1. rhombohedral GaInO6Sc2 [R3, no. 146], R3 order with 33% unlike pairs: MACE-MPA-0 (machine-learned potential) energy relative to the R-3 order with 67% unlike pairs -19.66 meV/atom
2. rhombohedral Ag2Br6Te [R-3, no. 148], R3 order with 67% unlike pairs: rev-vdW-DF2 energy relative to the R-3 order with 67% unlike pairs 0.015 meV/atom